Calculated properties

- monoclinic HfO2 [P21/c], pair made of Hf-site Lu and Hf-site Ta, ground-state configuration in each charge state: r2SCAN (remark: its two charges lie on unlike sites or axes; not checked against measurements) (0/-1) charge transition level above the VBM 4.07 eV, linear pressure coefficient of ε(0/-1) − E_VBM 17 meV/GPa, pressure coefficient of the depth of the (0/-1) charge transition level below the conduction band edge -12 meV/GPa